Computed values

With rev-vdW-DF2 on r2SCAN+rVV10 geometries, we obtain for one CO2 molecule in SiBCN (amorphous, 8 at% H, model formula Si$_{28}$B$_{24}$N$_{54}$C$_8$H$_{10}$) (at one cell's lowest site, centred 2.62 Å from the nearest atom of the undisturbed glass, closest contact O to H 2.07 Å) (remark: not checked against measurements; the glass is a bond-switching model; for the intact gas, which may also react with the glass) an energy of solution from the gas phase (negative if energetically favourable) of -0.19 eV.
With r2SCAN, we obtain for In$_{\mathrm{W}}$ in WSi$_2$ in I4/mmm (rich limits set by the pure elements or spontaneous vacancies, ignoring other compounds) (remark: not checked against measurements; may not be converged with the cell's size) a heat of solution of bulk indium at the W-rich limit of 5.53 eV and a heat of solution of bulk indium at the Si-rich limit of 4.60 eV.
Calculations on Co$_{\mathrm{N}}$ in TiTaN$_2$ in I4$_1$/amd (an ordered alloy) with PBEsol on r2SCAN geometries (remark: not checked against measurements) yield an E$_{sol}$(Co) vs. bulk Co and N$_2$ of 4.78 eV.
With r2SCAN on r2SCAN+rVV10 geometries, we obtain for one N2 molecule in low-k organosilicate glass (SiCOH) with a 1:1 CH3:Si ratio (Si$_{22}$C$_{22}$O$_{33}$H$_{66}$ supercell) (at one cell's lowest site, centred 2.64 Å from the nearest atom of the undisturbed glass, closest contact N to H 2.56 Å) (remark: not checked against measurements; the glass is a bond-switching model) an energy of solution from the gas phase (negative if energetically favourable) of -0.01 eV.
Calculations on B trapped at a vacancy of Al in NiAl in Pm-3m (B next to 8 Ni and 6 Al, including the vacancy's formation, B taken from α-rhombohedral B, removed Al referred to the pure element) with r2SCAN+rVV10 on rescaled r2SCAN geometries (remark: not checked against measurements) yield a solution energy without ZPE correction of 2.31 eV.
Calculations on one CH4 molecule in amorphous organosilicate dielectric (SiCOH) averaging 0.67 methyl groups per silicon atom (simulated as Si$_{27}$C$_{18}$O$_{45}$H$_{54}$) (at one cell's lowest site, centred 2.85 Å from the nearest atom of the undisturbed glass, closest contact H to H 2.64 Å) with PBE0-D3(BJ) on r2SCAN+rVV10 geometries (remark: not checked against measurements; the glass is a bond-switching model) yield an energy of solution from the gas phase (negative if energetically favourable) of -0.28 eV.
With RPBE on r2SCAN geometries, we obtain for W$_{\mathrm{Ta}}$ in TaN in P$\bar{6}$m2 (rich limits set by the pure elements or spontaneous vacancies, ignoring other compounds) (remark: not checked against measurements) a heat of solution of bulk tungsten at the Ta-rich limit of 1.62 eV and a heat of solution of bulk tungsten at the N-rich limit of -0.27 eV.
With PBE0-D3(BJ) on r2SCAN+rVV10 geometries, we obtain for one HF molecule in Si$_{36}$N$_{22}$C$_{28}$H$_{54}$ model of a-SiCN:H at 39 at% H (at one cell's lowest site, centred 2.25 Å from the nearest atom of the undisturbed glass, closest contact H to N 1.53 Å) (remark: not checked against measurements; the glass is a bond-switching model; for the intact gas, which may also react with the glass) an energy of solution from the gas phase (negative if energetically favourable) of -0.70 eV.
Calculations on H$_{\mathrm{i}}$ in Co in Fm$\bar{3}$m (ferromagnetic, most stable site, H next to 6 Co, H taken from H2 gas) with RPBE yield a solution energy without ZPE correction of 0.31 eV and a solution energy E$_{sol}$ including zero-point energy of 0.33 eV.
Calculations on Ag$_{\mathrm{Al}}$ in CuAl$_2$ in I4/mcm with RPBE on r2SCAN geometries (remark: not checked against measurements) yield a defect formation energy of dissolved Ag, chemical potentials fixed by bulk Ag and bulk Al of 0.60 eV.
With PBEsol on r2SCAN geometries, we obtain for interstitially incorporated Ge in amorphous SiO$_2$ (charge +2, Fermi level at mid-gap, mean over cells' lowest sites) (remark: not checked against measurements; a learned potential made the glass) a solution energy with respect to elemental bulk Ge of 3.57 eV and a solution energy referenced to the isolated Ge atom of -0.58 eV.
Calculations on one H2O molecule in Si$_{40}$O$_{70}$ model of amorphous SiOₓ with x = 1.75 (at one cell's lowest site, centred 2.71 Å from the nearest atom of the undisturbed glass, closest contact H to O 1.90 Å) with PBE0-D3(BJ) on r2SCAN+rVV10 geometries (remark: not checked against measurements; the glass is a bond-switching model) yield an energy of solution from the gas phase (negative if energetically favourable) of -0.52 eV.
With RPBE on r2SCAN geometries, we obtain for Au$_{\mathrm{Si}}$ in NiSi in Pnma (remark: not checked against measurements) a defect formation energy of dissolved Au, chemical potentials fixed by bulk Au and bulk Si of 1.42 eV.
Calculations on one N2 molecule in Si$_{30}$C$_{10}$O$_{55}$H$_{30}$ supercell representing OSG (SiCOH) with 1 terminal methyl per 3 Si (at one cell's lowest site, centred 3.42 Å from the nearest atom of the undisturbed glass, closest contact N to H 3.15 Å) with r2SCAN+rVV10 (remark: not checked against measurements; the glass is a bond-switching model) yield an energy of solution from the gas phase (negative if energetically favourable) of -0.25 eV and a zero-point energy correction to the solution energy of 0.02 eV.
With r2SCAN, we obtain for N at a vacancy trap site in Ti in P6$_3$/mmc (N next to 6 Ti, including the vacancy's formation, N taken from N2 gas) (remark: not checked against measurements; a site further from the vacancy may bind it more) a solution energy without ZPE correction of -1.77 eV and a solution energy E$_{sol}$ including zero-point energy of -1.75 eV.
Calculations on Cl at a vacancy trap on the Al sublattice of Al$_3$Sc in Pm$\bar{3}$m (Cl next to 8 Al and 4 Sc, including the vacancy's formation, Cl taken from HCl with release of H2, removed Al referred to the pure element) with r2SCAN+rVV10 on rescaled r2SCAN geometries (remark: not checked against measurements) yield a solution energy without ZPE correction of 2.28 eV and a solution energy including r2SCAN zero-point energy of 2.25 eV.
Calculations on one Ne atom in amorphous SiO2 with one OH group to six Si (modelled as Si36O75H6) (at one cell's lowest site, centred 3.27 Å from the nearest atom of the undisturbed glass, closest contact Ne to O 3.27 Å) with r2SCAN on r2SCAN+rVV10 geometries (remark: not checked against measurements; the glass is a bond-switching model) yield an energy of solution from the gas phase (negative if energetically favourable) of -0.07 eV.
With r2SCAN, we obtain for P$_{\mathrm{i}}$ in Ir in Fm$\bar{3}$m (most stable site, P next to 6 Ir, P taken from P2 gas) (remark: not checked against measurements; the small cell strains the interstitial, raising its energy) a solution energy without ZPE correction of 2.32 eV and a solution energy E$_{sol}$ including zero-point energy of 2.39 eV.
With PBEsol on r2SCAN geometries, we obtain for Ru$_{\mathrm{Al}}$ in V$_2$AlC in P6$_3$/mmc (remark: not checked against measurements) a defect formation energy of dissolved Ru, chemical potentials fixed by bulk Ru and bulk Al of 0.69 eV.
Calculations on N at a vacancy trap site in Rh in Fm$\bar{3}$m (N next to 5 Rh, including the vacancy's formation, N taken from NH3 with release of H2) with r2SCAN+rVV10 on rescaled r2SCAN geometries (remark: not checked against measurements) yield a solution energy without ZPE correction of 3.73 eV and a solution energy including r2SCAN zero-point energy of 3.31 eV.
With PBEsol on r2SCAN geometries, we obtain for Zn$_{\mathrm{N}}$ in ZrN in Fm$\bar{3}$m (remark: not checked against measurements) an E$_{sol}$(Zn) vs. bulk Zn and N$_2$ of 6.63 eV.
Calculations on interstitially incorporated Al in amorphous Al$_2$SiO$_5$ (charge +1, Fermi level at mid-gap, mean over cells' lowest sites) with DD-PBE0 on r2SCAN geometries (remark: not checked against measurements; a learned potential made the glass) yield a solution energy referenced to the isolated Al atom of -4.24 eV.
With r2SCAN, we obtain for a single La impurity in hydrogenated a-SiC with 42% H (charge 0, mean over cells' lowest sites) (remark: not checked against measurements; the glass is a bond-switching model; charge or spin leaves the guest in some cells; the glass settled further in some cells) a solution energy with respect to elemental bulk La of 0.71 eV and a solution energy referenced to the isolated La atom of -3.22 eV.
With r2SCAN, we obtain for Si$_{\mathrm{N}}$ in TiN in Fm$\bar{3}$m (rich limits set by the pure elements or spontaneous vacancies, ignoring other compounds) (remark: not checked against measurements) a heat of solution of bulk silicon at the Ti-rich limit of 4.07 eV and a heat of solution of bulk silicon at the N-rich limit of 6.29 eV.